surface reaction CH3NH2_ads → CH3_ads + NH2_ads over Ru(0001)
functional: RPBE//rev-vdW-DF2
activation barrier relative to the adsorbed reactant: 2.17 eV
transition-state level on the energy profile, with the gas-phase reactant as zero: 1.54 eV

MoOF* → MoF* + O* on Mo(110) already carrying 7.1 × 10¹⁴ N adatoms/cm², surface cell area 1.12 nm²
functional: optB88-vdW//rev-vdW-DF2
remark: the same calculation in rev-vdW-DF2 missed its lab check on clean surfaces' barriers; the layer rearranges into a higher form than its reference, and a lower one may exist; the barrier may be too high, as the path starts above the reactants' lowest state; the saddle has no imaginary mode on a rigid slab
activation barrier relative to the adsorbed reactant: 0.36 eV
Ea,rev (from separately adsorbed products): 0.99 eV